Calculated properties

We ran PBE+U on Eu2Ni12Ga5 (R-3m) and found that its formation energy from the elements is -0.22 eV atom⁻¹. We ran GGA-PBEsol on YPt3B (R-3m) and found that its formation energy from the elements is -0.75 eV atom⁻¹. When Nb2Zr3N5 (R-3m) is calculated with GGA-PBEsol (remark: doubtful: it includes the strain energy of another functional's geometry), the formation energy from the elements is -1.86 eV atom⁻¹. We ran GGA-PBEsol on B4SbP3 (P-43m) and found that its formation energy from the elements is -0.13 eV atom⁻¹. When W3MoS4Se4 (P3m1) is calculated with PET-OMAD-S (machine-learned potential) (remark: doubtful: it includes the strain energy of another functional's geometry), the formation energy from the elements is -0.76 eV atom⁻¹. When Mg2Pd (P6_222) is calculated with PET-OMat-S (machine-learned potential), the formation energy from the elements is -0.52 eV atom⁻¹. When TiTaRu2 (P4/mmm) is calculated with r2SCAN meta-GGA (remark: doubtful: it includes the strain energy of another functional's geometry), the formation energy from the elements is -0.61 eV atom⁻¹. We ran MACE-MPA-0 (machine-learned potential) on Ta4Co7Cu (C2/m) and found that its formation energy from the elements is -0.17 eV atom⁻¹. We ran GGA-PBEsol on Cu2PdSn (F-43m) and found that its formation energy from the elements is -0.20 eV atom⁻¹. When CaCoBO4 (Ccc2) is calculated with PBE+U, the formation energy from the elements is -2.52 eV atom⁻¹. We ran GGA-PBEsol on Ba2AlTaO6 (P4/mmm) and found that its formation energy from the elements is -3.07 eV atom⁻¹. We ran LAK on Au2In (I4/mmm) and found that its formation energy from the elements is -0.17 eV atom⁻¹.